PET-OMat-S (machine-learned potential) gives ω-Zr (P6/mmm) a softest optical mode frequency at q = 0 (negative if unstable) of 82.59 1/cm.
PET-OMat-S+D3(BJ) (machine-learned potential) gives Y<sub>2</sub>AlVO<sub>7</sub> (Cm) a softest optical mode frequency at q = 0 (negative if unstable) of 117.2 1/cm.